Calculated properties

Task: estimate the r²SCAN result for Sc4Pd3Au [R-3m].
Answer: energy of formation -0.89 eV per atom

Q: What does r²SCAN give for Ca3AlP3 [#14]?
A: The energy of formation is -1.26 eV per atom.

Task: estimate the r²SCAN result for Y6Mg9Co2 [#58].
Answer: energy of formation -0.11 eV per atom

Task: estimate the r2SCAN+U result for Rb2V3MoF12 [#166].
Answer: energy of formation -3.05 eV per atom

Q: What does r²SCAN give for Ga2Sn3 [#167]?
A: The energy of formation is 0.21 eV per atom.

Q: What does r2SCAN+rVV10 give for C12H15N3S2 [#9]?
A: The energy of formation is -0.03 eV per atom.

Task: estimate the r²SCAN result for Fe2Sb3Se [#6].
Answer: energy of formation -0.02 eV per atom

Task: estimate the r2SCAN+rVV10 result for C10H18MgN12O6 [#2].
Answer: energy of formation -0.40 eV per atom

Q: What does r2SCAN+rVV10 give for Rb2BaMgCl6 [#14]?
A: The energy of formation is -2.47 eV per atom.

Q: What does r²SCAN give for La2AuAl [P21/m]?
A: The energy of formation is -0.62 eV per atom.

Q: What does r2SCAN+rVV10 give for SrBi2O(BO3)2 [#176]?
A: The energy of formation is -2.30 eV per atom.

Task: estimate the r²SCAN result for CaGa2Al [#63].
Answer: energy of formation -0.38 eV per atom

Task: estimate the r2SCAN+rVV10 result for Rb6NbP4 [#186].
Answer: energy of formation -0.55 eV per atom

Task: estimate the r²SCAN result for LaCo3P2 [#59].
Answer: energy of formation -0.77 eV per atom

Task: estimate the r²SCAN result for Y3Ir2Si [Pnma].
Answer: energy of formation -0.90 eV per atom

Task: estimate the r²SCAN result for BaCa2IrO5 [Immm].
Answer: energy of formation -2.44 eV per atom